{"compound": "defect chalcopyrite MnGa2S4", "measured": "MnGa2S4 (α, C2/c): density = 3.6 g/cm³ (X-ray density)", "method": "GGA-PBE", "ρ [g/cm3]": 3.43, "decomposition energy (negative if stable) [meV per atom]": -1, "cohesive energy [eV per atom]": 3.72}
{"compound": "Tl2Ag2TeS", "space_group": "P21/m", "method": "r2SCAN+rVV10", "ρ [g/cm3]": 8.50, "decomposition energy (negative if stable) [meV per atom]": 12, "cohesive energy [eV per atom]": 3.02}
{"compound": "NaMg2InSe4", "space_group": "No. 166", "method": "r2SCAN+rVV10", "ρ [g/cm3]": 4.20, "decomposition energy (negative if stable) [meV per atom]": 28, "cohesive energy [eV per atom]": 3.49}
{"compound": "ScNbN2", "space_group": "P63/mmc", "method": "r²SCAN", "ρ [g/cm3]": 6.38, "decomposition energy (negative if stable) [meV per atom]": -116, "cohesive energy [eV per atom]": 6.88}
{"compound": "K3GdF6", "space_group": "No. 14", "method": "r2SCAN+rVV10", "ρ [g/cm3]": 3.50, "decomposition energy (negative if stable) [meV per atom]": 48, "cohesive energy [eV per atom]": 4.79}
{"compound": "wolframite-type MgWO4", "space_group": "No. 13", "measured": "density = 6.89 g/cm³", "method": "r²SCAN", "ρ [g/cm3]": 6.89, "cohesive energy [eV per atom]": 6.16}
{"compound": "Cr2VF6", "space_group": "P42/mnm", "method": "r2SCAN+U+rVV10", "ρ [g/cm3]": 3.84}
{"compound": "Hf4SnB4S", "space_group": "No. 187", "method": "GGA-PBE", "ρ [g/cm3]": 10.97, "decomposition energy (negative if stable) [meV per atom]": 20, "cohesive energy [eV per atom]": 6.65, "D(EF) [per eV per atom]": 0.19}
{"compound": "K2Cr3F9", "space_group": "No. 38", "method": "r2SCAN+U", "ρ [g/cm3]": 3.33, "decomposition energy (negative if stable) [meV per atom]": 21}
{"compound": "BaCuBS3", "space_group": "No. 12", "method": "r²SCAN", "ρ [g/cm3]": 3.72, "decomposition energy (negative if stable) [meV per atom]": 37, "cohesive energy [eV per atom]": 4.62}
{"compound": "Lu2BiO2", "space_group": "I4/mmm", "method": "r²SCAN", "ρ [g/cm3]": 10.33, "decomposition energy (negative if stable) [meV per atom]": -49, "cohesive energy [eV per atom]": 6.19, "D(EF) [per eV per atom]": 0.11}
{"compound": "NaInGe2O6 pyroxene", "method": "r²SCAN", "ρ [g/cm3]": 5.01, "decomposition energy (negative if stable) [meV per atom]": -18, "cohesive energy [eV per atom]": 4.74}
{"compound": "Ra5PdTl2", "space_group": "No. 69", "method": "r²SCAN", "ρ [g/cm3]": 7.42, "decomposition energy (negative if stable) [meV per atom]": 25, "cohesive energy [eV per atom]": 2.28, "D(EF) [per eV per atom]": 0.57}
{"compound": "Cs6AuSbPo", "space_group": "P-6", "method": "r2SCAN+rVV10", "ρ [g/cm3]": 4.77, "cohesive energy [eV per atom]": 2.21}
{"compound": "Ba2SrIrO6", "space_group": "No. 148", "method": "r²SCAN", "ρ [g/cm3]": 6.89, "decomposition energy (negative if stable) [meV per atom]": -57, "cohesive energy [eV per atom]": 5.32}
{"compound": "La5Bi3", "space_group": "No. 193", "method": "r²SCAN", "ρ [g/cm3]": 7.92, "decomposition energy (negative if stable) [meV per atom]": 18, "cohesive energy [eV per atom]": 4.31, "D(EF) [per eV per atom]": 0.72}
{"compound": "Ba2OsH6", "space_group": "No. 225", "method": "GGA-PBE", "ρ [g/cm3]": 5.93, "cohesive energy [eV per atom]": 3.40}
{"compound": "Fe2NiSi6", "space_group": "No. 65", "method": "r²SCAN", "ρ [g/cm3]": 4.96, "decomposition energy (negative if stable) [meV per atom]": 99, "cohesive energy [eV per atom]": 4.87, "D(EF) [per eV per atom]": 0.17}
{"compound": "TiV4PdSb2", "space_group": "No. 115", "method": "r²SCAN", "ρ [g/cm3]": 7.82, "decomposition energy (negative if stable) [meV per atom]": 128, "cohesive energy [eV per atom]": 4.34, "D(EF) [per eV per atom]": 0.62}
{"compound": "BrF2", "space_group": "No. 5", "method": "r2SCAN+rVV10", "ρ [g/cm3]": 3.40, "decomposition energy (negative if stable) [meV per atom]": 60, "cohesive energy [eV per atom]": 1.88}
{"compound": "MnNi2N", "space_group": "No. 57", "method": "r2SCAN+rVV10", "ρ [g/cm3]": 7.75, "decomposition energy (negative if stable) [meV per atom]": 78, "cohesive energy [eV per atom]": 4.77, "D(EF) [per eV per atom]": 0.50}
{"compound": "Cs2Sr9S9", "space_group": "I4/mmm", "method": "r²SCAN", "ρ [g/cm3]": 3.36, "cohesive energy [eV per atom]": 4.36}
{"compound": "CsFe2P2", "space_group": "No. 139", "method": "GGA-PBE", "ρ [g/cm3]": 4.90, "decomposition energy (negative if stable) [meV per atom]": -6, "cohesive energy [eV per atom]": 4.02, "D(EF) [per eV per atom]": 0.72}
{"compound": "Ta2VFe3Sb3", "space_group": "Imm2", "method": "r2SCAN+rVV10", "ρ [g/cm3]": 10.47, "decomposition energy (negative if stable) [meV per atom]": 29, "cohesive energy [eV per atom]": 5.14}
{"compound": "Rb2Ba3Cu2Sb2S10", "space_group": "C2/m", "method": "r2SCAN+rVV10", "ρ [g/cm3]": 4.36, "decomposition energy (negative if stable) [meV per atom]": -7, "cohesive energy [eV per atom]": 4.04}
{"compound": "CsAgPdTe2", "space_group": "No. 10", "method": "r²SCAN", "ρ [g/cm3]": 6.35, "decomposition energy (negative if stable) [meV per atom]": 50, "cohesive energy [eV per atom]": 3.05}
{"compound": "NaPa(AsO4)2", "space_group": "No. 119", "method": "r²SCAN", "ρ [g/cm3]": 5.65, "decomposition energy (negative if stable) [meV per atom]": -10, "cohesive energy [eV per atom]": 5.20}
{"compound": "RaBaTe4", "space_group": "No. 97", "method": "r2SCAN+rVV10", "ρ [g/cm3]": 6.05, "decomposition energy (negative if stable) [meV per atom]": 15, "cohesive energy [eV per atom]": 3.71}
{"compound": "scheelite-type LiBiF4", "method": "GGA-PBE", "ρ [g/cm3]": 5.96, "decomposition energy (negative if stable) [meV per atom]": -21, "cohesive energy [eV per atom]": 4.08}
{"compound": "SrCaFe2O5", "space_group": "C2", "method": "PBE+U", "ρ [g/cm3]": 4.41}
{"compound": "LiInSn5", "space_group": "I-4m2", "method": "r²SCAN", "ρ [g/cm3]": 5.44, "cohesive energy [eV per atom]": 2.99, "D(EF) [per eV per atom]": 0.06}
{"compound": "CsFe2F7", "space_group": "No. 123", "method": "r2SCAN+U", "ρ [g/cm3]": 3.96, "decomposition energy (negative if stable) [meV per atom]": 4}